First-principles data

With optB88-vdW//rev-vdW-DF2, we obtain for the reaction IrCp(CO)2* → IrCp(CO)* + CO* on Ir(111) precovered with 5.0 O per nm² (1.61 nm² cell) (remark: the same calculation in rev-vdW-DF2 missed its lab check on clean surfaces' barriers) a transition-state energy referenced to the vapour-phase reactant of -2.22 eV.
With r2SCAN+rVV10//rev-vdW-DF2, we obtain for the reaction RhCl(CO)2* → Rh(CO)2* + Cl* on Rh(211) precovered with 7.5 NH per nm² (1.07 nm² cell) (remark: the same calculation in rev-vdW-DF2 missed its lab check on clean surfaces' barriers; the layer rearranges into a higher form than its reference, and a lower one may exist; the slab's lower magnetic state isn't used) a transition-state energy referenced to the vapour-phase reactant of -3.62 eV.
Calculations on the reaction Ru(cymene)(chd)* → Ru(cymene)* + chd* on Ru(0001) precovered with 10.1 H per nm² (1.59 nm² cell, chd: 1,3-cyclohexadiene, cymene: p-cymene) with RPBE//rev-vdW-DF2 (remark: the layer rearranges into a higher form than its reference, and a lower one may exist; the search may have missed a lower arrangement of the layer; the path may rise further; any barrier to entering the layer is left out; only an estimate, as no saddle converged) yield a transition-state energy referenced to the vapour-phase reactant of 2.58 eV.
With rev-vdW-DF2, we obtain for the reaction Ti(CH3)2Cp2* → Ti(CH2)(CH3)Cp2* + H* on Si-terminated C54-TiSi2(111) precovered with 2.8 (Cp) per nm² (1.82 nm² cell) (remark: this method missed its lab check on clean surfaces' barriers; the layer rearranges into a higher form than its reference, and a lower one may exist; any barrier to entering the layer is left out) a transition-state energy referenced to the vapour-phase reactant of 0.29 eV.
With RPBE//rev-vdW-DF2, we obtain for the reaction MoO2I2* → MoOI2* + O* on Mo(110) precovered with 10.7 H per nm² (1.12 nm² cell) a transition-state energy referenced to the vapour-phase reactant of -2.06 eV and a TS energy shift, covered minus clean surface, gas-referenced of 1.58 eV.